{"compound": "wurtzite gallium mononitride", "system": "cadmium–cadmium complex (Cd_Ga–Cd_Ga), charge -1, spin 1/2, about Cs symmetry, nucleus: Ga with 4 N at 1.90 to 1.96 Å, 3.09 Å from the atom with the most spin", "method": "DFT-HSE06", "remark": "the isotropic part lacks core polarization", "principal ⁶⁹Ga hyperfine value (smallest in size) [MHz]": -12.8, "principal ⁶⁹Ga hyperfine value (middle in size) [MHz]": -13.0, "principal ⁶⁹Ga hyperfine value (largest in size) [MHz]": -14.0}
{"compound": "β-gallium sesquioxide", "space_group": "No. 12", "system": "beryllium–beryllium complex (Be_Ga–Be_Ga), charge -1, spin 1/2, on the Ga site with 4 O at a mean 1.84 Å and the Ga site with 4 O at a mean 1.84 Å, about Cs symmetry, nucleus: Ga with 6 O at 1.92 to 2.21 Å, 4.41 Å from the atom with the most spin, mean of 2 alike", "method": "DFT-HSE06", "remark": "the isotropic part lacks core polarization", "principal ⁶⁹Ga hyperfine value (smallest in size) [MHz]": -0.68, "principal ⁶⁹Ga hyperfine value (middle in size) [MHz]": -2.19, "principal ⁶⁹Ga hyperfine value (largest in size) [MHz]": -2.28}